According to r²SCAN, Pb substituting for In (site 3 of 3) in indium gallium aluminum antimonide (In₃Ga₂AlSb₆) in P3m1, no. 156 (sublattice concentration 1/9) (remark: doubtful) has a substitutional energy of 1.02 eV.
According to PET-OMAD-S (machine-learned potential), Ag substituting for In in Pt-In-Ga compound PtInGa in F4̄3m, no. 216 (sublattice concentration 1/8) has a substitutional energy of 1.08 eV.